r2SCAN+D4 gives Bi2Ge3Se6 (C2/m, no. 12) (metal: Li, role: anode) a mean Li half-cell voltage on discharge to 0.05 V of 1.10 V, a lithium storage capacity with a lower cutoff voltage of 0.05 V of 706 mAh/g and a relative volume change upon reaction with lithium down to 0.05 V of 138 %.